Calculated properties

formula; space group; case; method; remark; result
C; -; sheet, +1% uniaxial strain in its plane, at right angles to a shortest lattice vector, other dimensions held; GGA-PBE; doubtful: the k-mesh, or the interpolation on it, may be too coarse; "strain energy E_s 1.864 meV per atom; uniaxial stress (tension positive) 3.042 N/m"
MgZnO2; R-3m; +4.5% uniaxial strain along [0001]; MACE-MPA-0 (machine-learned potential); -; "strain energy E_s 15.74 meV per atom; uniaxial stress (tension positive) 11.33 GPa"